Calculated properties

Zr on Si's site in α-quartz SiO2 (P3221) was studied in r²SCAN with HSE06 band edges + a polaron self-interaction correction (remark: such peaks were too low in GaN), where its free-to-bound emission peak (radiative electron capture, initial q = +1) equals 3.56 eV.
Within r²SCAN with HSE06 band edges + a polaron self-interaction correction, K on Zr's site in monoclinic ZrO2 (P21/c) (remark: a charge may not be stable; such peaks were too low in GaN) is found to have a free-to-bound emission peak (radiative electron capture, initial q = -2) of 2.20 eV.
Pd at the Mo position (Pd_Mo) in 2H-molybdenum(IV) sulfide was studied in r²SCAN+rVV10 with HSE06 band edges (remark: a lower state may be missing; such peaks were too low in GaN), where its free-to-bound emission peak (radiative electron capture, initial q = 0) equals 0.67 eV.
Within r²SCAN with HSE06 band edges, Bi on Ga's site in GaAl7N8 (Cm) (an ordered alloy) (remark: such peaks were too low in GaN) is found to have a PL band maximum ħω_max for radiative capture of a VBM hole in charge state 0 of 1.94 eV.